Calculated properties

Q: What does r2SCAN with HSE06 band edges give for F at the S position in Ag<sub>4</sub>CdSi<sub>2</sub>S<sub>7</sub> (Cc) (lattice site 4a (0.39 0.2 0.62), growth environment most favourable for its incorporation)?
A: The formation energy at the VBM for charge state +1 is -0.07 eV, the formation energy at the VBM for charge state 0 is 2.04 eV, the formation energy at the VBM for charge state -1 is 3.47 eV, the formation energy at the VBM for charge state -2 is 6.05 eV and the formation energy at the VBM for charge state -3 is 8.91 eV.

Task: estimate the r2SCAN with HSE06 band edges result for Pm on Te's site in Ge(TeO3)2 (P21/c) (in the growth that favours it most) (remark: further charges may be stable).
Answer: formation energy at the VBM for charge state +2 0.80 eV, formation energy at the VBM for charge state +1 2.09 eV, formation energy at the VBM for charge state 0 3.82 eV and formation energy at the VBM for charge state -1 5.36 eV

Q: What does HSE give for Si at the Zr position next to La at the Zr position in monoclinic ZrO<sub>2</sub> (P2<sub>1</sub>/c) (remark: the host may rearrange around La_Zr–Si_Zr(+1); the host may rearrange around La_Zr–Si_Zr(+2))?
A: The E(2+/1+) - E<sub>VBM</sub> is 0.32 eV and the E<sub>CBM</sub> - E(2+/1+) is 4.89 eV.

Task: estimate the r2SCAN+U result for the double perovskite Ba₂CoWO₆ (100) surface (terminated by half a plane of Ba, with O beneath, from the bulk band edges).
Answer: electron affinity χ 0.78 eV

Task: estimate the r²SCAN result for P on a lattice site next to Al on a lattice site in diamond-cubic Ge.
Answer: pair binding energy (Al<sub>Ge</sub>′ + P<sub>Ge</sub><sup>•</sup> -> (Al<sub>Ge</sub>–P<sub>Ge</sub>)<sup>×</sup>, positive means attraction) 0.66 eV

Q: What does r²SCAN give for the (100) surface plane of Hf<sub>3</sub>Pd<sub>4</sub>P<sub>3</sub> (Pnma) (top layer HfP, then Hf)?
A: The displacement of surface hafnium atoms away from the middle of the slab is -0.19 Å and the displacement of surface phosphorus atoms away from the middle of the slab is 0.13 Å.

Task: estimate the r2SCAN+rVV10 with HSE06 band edges result for an As vacancy defect in ScAsS<sub>3</sub> (Pnma).
Answer: E(1+/1−) - E<sub>VBM</sub> 0.88 eV, E<sub>CBM</sub> - E(1+/1−) 0.71 eV, E(1−/3−) - E<sub>VBM</sub> 1.32 eV and E<sub>CBM</sub> - E(1−/3−) 0.27 eV

Q: What does HSE give for the (010) surface of AgCdInSe3 (Cm) (ending in AgCdInSe3 over AgCdInSe3, from the bulk band edges)?
A: The E<sub>vac</sub> − E<sub>VBM</sub> is 5.74 eV.